Calculated properties

TlAuI3 (C2/m) / r2SCAN+rVV10 / magnetic moment: 0.00 μB per atom
Cs2SbBrCl5 (P4/mmm) / HSEsol / ΔH_f: -1.46 eV atom⁻¹
CuAgRb2F6 (I4/mmm) / r2SCAN / volumetric mass density: 5.00 g/cm^3 / decomposition energy (negative if stable): -18 meV/atom / cohesive energy: 3.61 eV atom⁻¹
Cu2YNaO4 (Cmmm) / HSE06 / calculated direct band gap: 3.06 eV
SnCaBa (P-62m) / r2SCAN / magnetic moment: 0.00 μB per atom
Ni2CoB3 (Cmcm) / r2SCAN / volumetric mass density: 7.40 g/cm^3 / decomposition energy (negative if stable): 3 meV/atom / cohesive energy: 5.69 eV atom⁻¹ / density of states at the Fermi level: 0.33 per eV per atom
MgY4Se3S4 (Cm) / r2SCAN / volumetric mass density: 3.94 g/cm^3 / decomposition energy (negative if stable): 63 meV/atom / cohesive energy: 5.27 eV atom⁻¹
FeV2S6 (C2/m) / r2SCAN / largest atomic magnetic moment: 1.91 Bohr magnetons / magnetisation μ_0M: 0.00 T / absolute DOS spin polarization at E_F: 0.0 %
WTlSbO6 (Ima2) / r2SCAN / volumetric mass density: 7.35 g/cm^3 / decomposition energy (negative if stable): -32 meV/atom / cohesive energy: 5.13 eV atom⁻¹
CdMgAs4 (F222) / r2SCAN / magnetic moment: 0.00 μB per atom
RbSb2O5F (I4_1md) / diffusion Monte Carlo on cohesion (with LDA's fixed nodes, against r2SCAN+rVV10) / DMC correction to the cohesive energy: -0.04 eV atom⁻¹
ReWB (Fmmm) / r2SCAN / V/N: 11.9 Å³/atom